First-principles data

CaAuSb (calcium gold antimonide) (P6₃mc, #186), (101̄0) slab, 4.0 Å thick by SG4 -> ionization potential 3.38 eV
V₅MnSi₂ (vanadium manganese silicide) (P4̄m2, #115), neutral vanadium on the Mn site, 32-atom host supercell, chemical potentials taken from the elemental phases by PET-OMat-S (machine-learned potential) -> formation energy 0.23 eV
Ba₂LaTaO₆ (barium lanthanum tantalum oxide) (R3̄, #148), Na-on-Ta substitution (Na_Ta), 1/4 substitution by HSE06 -> theoretical widest gap near the Fermi level 2.892 eV, theoretical gap between filled and empty levels 0.000 eV, largest spin moment on one atom 0.501 μB
δ-Pd2Al3 (P-3m1), Fe substituting for Al (11-fold site), 1 in 18 by HSE06 -> density of states within about 0.4 eV of the Fermi level 0.237 states/eV per atom, spin polarisation near the Fermi level -6.94 %, net spin moment of the cell 3.953 μB, largest spin moment on one atom 3.651 μB